Task: estimate the HSE06+BSE result for Na3LiO4 (Amm2).
Answer: ground-state direct-exciton binding energy 3.635 eV and lowest optically allowed excitonic transition energy 3.076 eV

Task: estimate the HSE06+BSE result for UO3 (P212121) (+5.4% shear strain between [100] and [010]) (remark: doubtful).
Answer: ground-state direct-exciton binding energy 0.840 eV, lowest optically allowed excitonic transition energy 3.206 eV and refractive index at 589 nm including excitonic effects 2.462

Q: What does HSE06+BSE give for PbTiGe$_{2}$O$_{7}$ (C2) (on the lattice of CaTiGe2O7)?
A: The ground-state direct-exciton binding energy is 0.808 eV, the lowest optically allowed excitonic transition energy is 3.031 eV and the refractive index at 589 nm including excitonic effects is 2.308.

Task: estimate the HSE06+BSE result for zircon-type LuVO4 (I41/amd) (remark: doubtful).
Answer: ground-state direct-exciton binding energy 1.312 eV, lowest optically allowed excitonic transition energy 3.859 eV and refractive index at 589 nm including excitonic effects 2.131

Q: What does HSE06+BSE give for Zr$_{3}$GeO$_{8}$ (I$\bar{4}$2m) (+1.6% uniaxial strain along [001])?
A: The ground-state direct-exciton binding energy is 0.577 eV, the lowest optically allowed excitonic transition energy is 5.393 eV and the refractive index at 589 nm including excitonic effects is 2.229.

Task: estimate the HSE06+BSE result for AsNO (I212121) (on the lattice of PNO).
Answer: ground-state direct-exciton binding energy 0.663 eV, lowest optically allowed excitonic transition energy 4.437 eV and refractive index at 589 nm including excitonic effects 2.073

Task: estimate the HSE06+BSE result for C$_{2}$H$_{6}$N$_{10}$S$_{2}$ (P$\bar{1}$).
Answer: ground-state direct-exciton binding energy 1.342 eV and lowest optically allowed excitonic transition energy 2.178 eV

Task: estimate the G0W0+BSE result for Al3VO7 (R3m) (on the lattice of Ga3VO7).
Answer: ground-state direct-exciton binding energy 1.994 eV, lowest optically allowed excitonic transition energy 4.540 eV and refractive index at 589 nm including excitonic effects 1.836

Task: estimate the HSE06+BSE result for LaPtSbO$_{6}$ (P$\bar{3}$1c) (remark: doubtful).
Answer: ground-state direct-exciton binding energy 1.744 eV

Q: What does HSE06+BSE give for NaLaHf$_{2}$O$_{6}$ (R3) (remark: doubtful)?
A: The ground-state direct-exciton binding energy is 0.784 eV, the lowest optically allowed excitonic transition energy is 5.101 eV and the refractive index at 589 nm including excitonic effects is 2.071.

Task: estimate the HSE06+BSE result for Fr$_{2}$AsOF$_{5}$ (I4mm) (at 6 GPa).
Answer: ground-state direct-exciton binding energy 2.162 eV, lowest optically allowed excitonic transition energy 3.191 eV and refractive index at 589 nm including excitonic effects 1.663

Q: What does HSE06+BSE give for yavapaiite-type SrGeP$_{2}$O$_{8}$ (C2/m) (-1.2% biaxial strain in the (001) plane)?
A: The ground-state direct-exciton binding energy is 1.193 eV, the reflectance at 589 nm is 7.489 % and the n(589 nm) is 1.754.